Calculated properties

## MgSc2GeO6 (space group R3), neutral Mg-on-Sc antisite (site 1 of 2), 40-atom cell, from the pure elements
DFT-PBEsol results
energy of formation: 4.73 eV

## Co7Ga (space group Fm-3m), neutral Co vacancy (next to 10 Co and 2 Ga), 32-atom cell, Ga-rich
PET-OMat-S (machine-learned potential) results
energy of formation: 1.34 eV

## Pd₁₂Au₃Sb (space group P4/mmm, no. 123), neutral missing Pd atom (site 4 of 5), 32-atom supercell, elemental reference states
DFT-PBEsol results
energy of formation: 1.26 eV

## Y₃NiGa₃Si₂ (space group P31m, no. 157), neutral missing Y atom, 27-atom supercell, elemental reference states
r²SCAN+rVV10 results
energy of formation: 3.31 eV

## BaCeN2 (space group P63/mmc), neutral N vacancy, 32-atom cell, from the pure elements
DFT-PBEsol results
energy of formation: 2.27 eV

## Zr3Pt2AuAl3 (space group P31m), neutral Au vacancy, 54-atom cell, from the pure elements
BLYP results
remark: doubtful: it includes the strain energy of another functional's geometry
energy of formation: 1.80 eV

## MgScCo₄B₄ (space group P4/mmm, no. 123), neutral missing B atom (site 1 of 2), 40-atom supercell, elemental reference states
DFT-r2SCAN results
energy of formation: 2.15 eV

## BaPd2PSb (space group I4/mmm), neutral Pd vacancy (next to 4 Sb), 30-atom cell, from the pure elements
DFT-r2SCAN results
energy of formation: 1.06 eV

## Ga₃Al₃P₄As₂ (space group Cm, no. 8), neutral Ga on the As site (site 2 of 2), 36-atom supercell, elemental reference states
optB88-vdW results
remark: doubtful: it includes the strain energy of another functional's geometry
energy of formation: 2.55 eV

## RuCoGaSi (space group F4̄3m, no. 216), neutral missing Co atom, 32-atom supercell, elemental reference states
r²SCAN+rVV10 results
energy of formation: 0.75 eV

## ordered GaTe₀.₅Se₀.₅ (space group P6̄m2, no. 187), neutral missing Te atom, 32-atom supercell, elemental reference states
PET-OMat-S+D3(BJ) (machine-learned potential) results
energy of formation: 2.12 eV

## RhCo₃N (space group Pm3̄m, no. 221), neutral missing N atom, 40-atom supercell, elemental reference states
PET-OMat-S (machine-learned potential) results
energy of formation: 0.12 eV

## Sr₃Pd₄Sb₄ (space group Immm, no. 71), neutral missing Pd atom (3-fold site), 33-atom supercell, elemental reference states
MACE-MPA-0 (machine-learned potential) results
energy of formation: 1.11 eV

## Hf₂ZrTiN₂ (space group Amm2, no. 38), neutral missing Hf atom, 24-atom supercell, elemental reference states
DFT (LDA) results
remark: doubtful: it includes the strain energy of another functional's geometry
energy of formation: 4.43 eV

## TiTaW₂ (space group F4̄3m, no. 216), neutral O interstitial defect, 32-atom supercell, elemental reference states
BEEF-vdW results
remark: doubtful: it includes the strain energy of another functional's geometry
energy of formation: -2.32 eV

## ScInGa₂O₆ (space group Cm, no. 8), neutral missing O atom (next to 1 Ga), 30-atom supercell, elemental reference states
DFT-r2SCAN results
energy of formation: 4.83 eV

## La₂Pd₄Ga₃Si (space group C222, no. 21), neutral missing Ga atom (5-fold site), 30-atom supercell, elemental reference states
r²SCAN+rVV10 results
energy of formation: 2.02 eV

## Y₃PBi₂ (space group P3̄m1, no. 164), neutral missing P atom, 24-atom supercell, elemental reference states
DFT-PBEsol results
energy of formation: 3.94 eV

## Sc₅CN₄ (space group I4/m, no. 87), neutral missing Sc atom (next to 2 C and 4 N), 30-atom supercell, elemental reference states
DFT-HSE06 results
remark: doubtful: it includes the strain energy of another functional's geometry
energy of formation: 9.80 eV

## La₄RhO₇ (space group C2/m, no. 12), neutral La self-interstitial, 36-atom supercell, elemental reference states
SevenNet-l3i5 (machine-learned potential) results
energy of formation: -0.58 eV

## Fr4TiSe4 (space group I-42m), neutral Se vacancy, 36-atom cell, from the pure elements
DFT-PBEsol results
energy of formation: 3.57 eV

## GaB₄P₄Sb (space group I4̄, no. 82), neutral missing Sb atom, 40-atom supercell, elemental reference states
AM05 results
remark: doubtful: it includes the strain energy of another functional's geometry
energy of formation: 4.03 eV

## Pd₄Cu₃Ga (space group I4/mmm, no. 139), neutral C interstitial defect, 32-atom supercell, elemental reference states
DFT-r2SCAN results
energy of formation: 3.18 eV

## CoPSe (cobalt phosphoselenide) (space group P2₁3, no. 198), neutral missing Se atom, 48-atom supercell, elemental reference states
DFT-r2SCAN results
energy of formation: 3.62 eV

## TeSe₂, neutral missing Te atom in a sheet, 36-site supercell, μ_Se at the Se-rich limit
DFT-r2SCAN results
remark: doubtful
energy of formation: 3.00 eV

## ZrTi₄VN₆ (space group P1, no. 1), neutral missing N atom (next to 5 Ti and 1 V), 36-atom supercell, elemental reference states
r²SCAN+D3(BJ)-ATM results
remark: doubtful: it includes the strain energy of another functional's geometry
energy of formation: 3.03 eV

## NiBi₂O₆ (space group Pnnm, no. 58), neutral missing O atom (site 2 of 2), 36-atom supercell, elemental reference states
DFT-r2SCAN results
energy of formation: 0.11 eV

## Cd5ZnS6 (space group Pm), neutral Cd vacancy (site 4 of 5), 24-atom cell, from the pure elements
DFT-r2SCAN results
energy of formation: 4.47 eV

## Sc₆Te₃SeS₂ (space group C2/m, no. 12), neutral missing Te atom (site 1 of 2), 36-atom supercell, elemental reference states
vdW-DF2 results
remark: doubtful: it includes the strain energy of another functional's geometry
energy of formation: 2.67 eV

## Ba₂GeTe₅ (space group Cm, no. 8), neutral missing Te atom (site 2 of 4), 32-atom supercell, elemental reference states
MS1 results
remark: doubtful: it includes the strain energy of another functional's geometry
energy of formation: 0.13 eV

## Sr₂Pd₄Zn₃Al (space group P4̄m2, no. 115), neutral missing Zn atom (5-fold site), 30-atom supercell, elemental reference states
DFT-HSE06 results
remark: doubtful: it includes the strain energy of another functional's geometry
energy of formation: 1.17 eV

## Mg2Pb5S5Se2 (space group Cm), neutral Se vacancy (next to 6 Mg), 42-atom cell, from the pure elements
PET-OMat-S (machine-learned potential) results
energy of formation: 2.25 eV